Computed values

Hf3Ni2CuZn3 (P-62m) was studied in r2SCAN, where its R(450 nm) equals 56 %, its R(550 nm) equals 57 %, its R(633 nm) equals 56 % and its R(650 nm) equals 54 %.